Calculated properties

Compound	Symmetry	System	Method	Remark	Lowest optical phonon at the zone centre (negative if imaginary) [cm⁻¹]
trigonal Sn2Ga2Te5	P-3m1, No. 164	-	rVV10	-	-28.98
monoclinic ordered In2S2.5Se0.5	C2, No. 5	-	r²SCAN	-	60.60
ordered Cd0.5Zn0.5Cl2	-	2D form, strained +1.2% along both in-plane axes	LDA	-	58.20
orthorhombic Cs2Ca2Cl3Br3	Pmm2, No. 25	-	PET-MAD-S 1.6+D3(BJ) (machine-learned potential)	-	-39.78
CuAu-ordered GaP0.5As0.5	-	-	GGA-PBEsol	-	85.37
SnSrHf2O6	P4/mmm	-	SevenNet-0 (machine-learned potential)	-	-177.0
trigonal GeSi2	P3m1, No. 156	-	GGA-PBEsol	-	71.84
tetragonal Zr2SbN2	I4/mmm, No. 139	pressurized to 2 GPa	LDA	-	49.30
monoclinic Cs4Ti2S5	Cm, No. 8	-	PET-OMat-S (machine-learned potential)	-	22.40
double perovskite strontium magnesium tungstate	I4/m, No. 87	+2% biaxial strain in (001), no Poisson relaxation	PET-OMat-S (machine-learned potential)	-	-50.68
TiCoBi	F-43m	on the lattice of ZrCoBi	r²SCAN	doubtful	172.9
cubic potassium antimonide	-	pressurized to 1 GPa	PBE+D3	-	71.54
tetragonal RuCoNiSi6	I4mm, No. 107	-	SevenNet-0 (machine-learned potential)	-	58.27
trigonal InB3N4	P3m1, No. 156	-	PET-MAD-S 1.6 (machine-learned potential)	-	127.7
orthorhombic ordered Cu2S0.5Se0.5	Amm2, No. 38	-	GGA-PBE	-	52.34
GaAl2PAs2	P3m1	-	GGA-PBE	-	67.60